Computed values

r2SCAN run on tetragonal Al5 Mn2 Ti1 (I4/mmm) finished: 450 nm reflectance = 52 %, 550 nm reflectance = 56 %, 633 nm reflectance = 56 %, 650 nm reflectance = 56 %
r2SCAN run on orthorhombic Al2 Hf1 Mn1 (Cmcm) finished: Hf 5d electron count per atom (filled states) = 3.1, occupied Hf 5d band centre relative to E_F = -2.35 eV, Mn 3d electron count per atom (filled states) = 5.8, occupied Mn 3d band centre relative to E_F = -2.90 eV, Al 3p electron count per atom (filled states) = 2.4, occupied Al 3p band centre relative to E_F = -3.40 eV
HSE06 run on trigonal Bi4 Sn1 Te7 (P-3m1) finished: calculated E_g^dir = 0.81 eV, calculated SOC-corrected band gap = 0.00 eV
r2SCAN run on Hf3Zr13 (Amm2) finished: average Bader volume per Hf atom = 25.8 Å^3, average Bader volume per Zr atom = 22.7 Å^3